First-principles data

ordered Ge0.75Si0.25 (space group R-3m), +4.5% shear strain between [11-20] and [1-100]
functional: HSE03
theoretical smallest direct gap: 0.636 eV

GeSi3O8 (space group C2/m), +2% biaxial strain in the (100) plane, other dimensions held
functional: PBE
theoretical smallest direct gap: 3.161 eV

TaPb2YO6 (space group Amm2), +1.5% uniaxial strain along [010]
functional: PBE0
theoretical smallest direct gap: 4.820 eV

ZnGeSi2O7 (space group C2)
functional: mBJ
theoretical smallest direct gap: 5.432 eV

ScInN2 (space group P-3m1), +2.4% uniaxial strain along [0001]
functional: PBEsol
theoretical smallest direct gap: 0.926 eV

tetragonal perovskite strontium zirconate, +1.6% uniaxial strain along [001]
functional: HSE06@PBE
theoretical smallest direct gap: 5.528 eV

cubic GeTe (space group Fm-3m)
functional: r2SCAN
theoretical smallest direct gap: 0.177 eV

ordered In0.5Ga0.5Se (space group R3m)
functional: GW (G0W0@PBE)
theoretical smallest direct gap: 1.113 eV